With r2SCAN+rVV10, we obtain for the reaction Hf(CH3)2* + F* + CH4(g) → Hf(CH3)3* + HF(g) at the added Hf atom (originally bonded to 6 F) on HfF₄(100) with a single HfF₄ unit added (surface unit cell of 1.52 nm²) (remark: not checked against measurements) a reaction energy of ligand uptake of 2.73 eV.

With ωB97X-D3(BJ), we obtain for gaseous IrOBr⁺ (doublet, cation of: bromooxoiridium) an ω_1 (harmonic, 3 modes in ascending order) of 110 cm⁻¹, an ω_2 (harmonic, 3 modes in ascending order) of 339 cm⁻¹ and an ω_3 (harmonic, 3 modes in ascending order) of 1103 cm⁻¹.

Calculations on an ordered monolayer of the phosphonic acid C11H23O3P (R-PO(OH)2 → RPO3H* + H*, R = undec-10-enyl, H* on a surface anion) on HfO₂(1̄11) (monoclinic, clean surface) with rev-vdW-DF2 (remark: this kind of calculation missed its lab check; at one density or more, a proton has passed between the heads, so the equation gives their average form; at one density or more, protons moved, so the layer isn't quite the equation's product) yield a packing density with the lower energy per molecule (2.29 vs. 4.58) of 2.29 molecules/nm².

Calculations on a Si vacancy in α-quartz SiO₂ (charge 0, atom: O with 2 Si at 1.59 Å, 2.5 Å from the defect) with HSE06 ΔSCF on r2SCAN geometries (remark: such values missed their lab check) yield a change in oxygen 1s binding energy from its perfect-crystal value of -0.25 eV.

Calculations on Al on V's site in VN in P-6m2 with optB86b-vdW on r2SCAN geometries (remark: not checked against measurements; a structure wasn't relaxed in its final electronic state) yield a heat of solution of aluminum (references: bulk Al and bulk V) of 2.40 eV.

With rev-vdW-DF2, we obtain for SiCl3F adsorbed on Si-terminated NiSi2(111) (remark: this method missed its lab check) a ΔE_ads (negative for stable adsorption) of -0.39 eV and a formation energy ΔE_f with respect to gaseous HF, SiH₄, HCl and H₂ of -4.03 eV.

With rev-vdW-DF2//r2SCAN+rVV10, we obtain for the reaction PH3(g) → PH2* + H* (dissociative adsorption) at the two atoms of one dimer (bare Si and bare Si) on clean silicon (001) 2×1 surface with one gallium atom just beneath the site (surface cell area 2.36 nm²) (remark: r2SCAN+rVV10 missed its lab check on barriers) a ΔE‡ measured from the infinitely separated reactants of -0.41 eV and an activation energy for the back reaction of 1.65 eV.

Calculations on polar o-HfO₂ with 6.25% of the cations replaced by Ti (in-plane lattice fixed to the polar phase's (111) plane at -1% biaxial strain, most stable orientation of this phase, one Hf₃₀Ti₂O₆₄ special quasirandom structure) with LDA (remark: not checked against measurements) yield a relative energy with respect to the ferroelectric Pca2_1 film of 0.0 meV per formula unit.